Computed values

C18H12P4 (P-1) / BEEF-vdW (remark: doubtful) / hole effective mass (harmonic mean over directions) 2.296 m0